Simulation summary

1. CH2CNH* → CH2CN* + H* on CoSi2(110): non-spin-polarized r2SCAN+rVV10//rev-vdW-DF2 in VASP (remark: the same calculation in rev-vdW-DF2 missed its lab check; these minima needn't be the lowest) forward energy barrier measured from the nearest reactant-side minimum along the reaction path 1.344 eV, reverse activation barrier from the local minimum immediately after the transition state 0.271 eV